Within ωB97M-V without VV10//ωB97X-D3(BJ), gaseous PH2Me (name: methylphosphine) is found to have a dipole moment μ of 1.11 D.
Within ωB97M-V without VV10//ωB97X-D3(BJ), gaseous MoO2ClBr (name: bromochlorodioxomolybdenum) is found to have a dipole moment μ of 1.17 D.
Within ωB97M-V without VV10//ωB97X-D3(BJ), gaseous In(NH2) (name: amidoindium) is found to have a dipole moment μ of 0.15 D.
Within ωB97X-D3(BJ), gaseous Rh(C2H5)CpI(CO) is found to have a μ of 5.28 D.
Within rev-vdW-DF2, gaseous Hf(C9H27Si4)(NMe2)3 (C9H27Si4 has SMILES C[Si](C)(C)[Si-]([Si](C)(C)C)[Si](C)(C)C) (from the crystal with space group R3c, 2 formula units per primitive cell) is found to have a μ of 3.39 D, a lowest harmonic frequency of 22 cm⁻¹, a mean Hf-N bond length of 2.017 Å and a mean Hf-Si bond length of 2.742 Å.
an isolated pair of neutral Tc and In atoms (lowest electronic state found, positive if the In end is positive) was studied in scalar-relativistic r2SCAN, where its dipole moment at a separation of 1.4 Å equals -3.32 D, its dipole moment at a separation of 1.5 Å equals -1.88 D, its dipole moment at a separation of 1.6 Å equals -1.77 D, its dipole moment at a separation of 1.8 Å equals -0.33 D, its dipole moment at a separation of 2 Å equals -0.39 D and its dipole moment at a separation of 2.2 Å equals -0.40 D.
Within PBE0-D3(BJ), gaseous SbH2(tBu) is found to have a μ of 1.01 D, a HOMO level of -6.71 eV, a calculated H-L gap of 6.21 eV, an E_ZPVE of 353.2 kJ/mol, an entropy at 298 K and standard pressure of 367 J/(mol K) and a harmonic vibrational frequency of the most intense IR band of 1944 cm⁻¹.
Within PBE0-D3(BJ), gaseous WBr6 is found to have a μ of 0.00 D, a HOMO level of -8.17 eV, a calculated H-L gap of 3.10 eV, an E_ZPVE of 13.4 kJ/mol, an entropy at 298 K and standard pressure of 474 J/(mol K) and a harmonic vibrational frequency of the most intense IR band of 249 cm⁻¹.
Within ωB97M-V without VV10//ωB97X-D3(BJ), gaseous WEtCl5 (name: pentachloro(ethyl)tungsten) is found to have a dipole moment μ of 2.42 D.
a pair of neutral K and Kr atoms in vacuum (lowest electronic state found, positive if the Kr end is positive) was studied in scalar-relativistic r2SCAN, where its dipole moment at a separation of 3.25 Å equals 1.96 D and its dipole moment at a separation of 3.5 Å equals 1.64 D.
Within ωB97M-V without VV10//ωB97X-D3(BJ), gaseous RuBr2(CO)2 (name: dibromodicarbonylruthenium) is found to have a dipole moment μ of 0.87 D.
gaseous Ta(C2H6Te)Cl5 (C2H6Te has SMILES C[Te]C) (from the crystal with space group Cmc21, 2 formula units per primitive cell) was studied in rev-vdW-DF2, where its μ equals 4.95 D, its lowest harmonic frequency equals 35 cm⁻¹, its mean Ta-Cl bond length equals 2.331 Å and its mean Ta-Te bond length equals 3.027 Å.
gaseous Zr(NMe2)3(OEt) was studied in PBE0-D3(BJ), where its μ equals 0.44 D, its HOMO level equals -5.86 eV, its calculated H-L gap equals 5.56 eV, its E_ZPVE equals 821.9 kJ/mol, its entropy at 298 K and standard pressure equals 638 J/(mol K) and its harmonic vibrational frequency of the most intense IR band equals 2963 cm⁻¹.
a pair of neutral H and He atoms in vacuum (lowest electronic state found, positive if the He end is positive) was studied in scalar-relativistic r2SCAN, where its dipole moment at a separation of 0.6 Å equals 3.31 D, its dipole moment at a separation of 0.7 Å equals 2.51 D, its dipole moment at a separation of 0.8 Å equals 1.96 D, its dipole moment at a separation of 0.9 Å equals 1.56 D, its dipole moment at a separation of 1 Å equals 1.25 D and its dipole moment at a separation of 1.1 Å equals 1.01 D.
Within ωB97M-V without VV10//ωB97X-D3(BJ), gaseous Me2NNH2 (name: 1,1-dimethylhydrazine) is found to have a dipole moment μ of 1.59 D and an average static electronic dipole polarizability of 7.16 Å³.
Within ωB97M-V without VV10//ωB97X-D3(BJ), gaseous BH(NEtMe) (name: (ethylmethylamido)hydridoboron) is found to have a dipole moment μ of 2.42 D.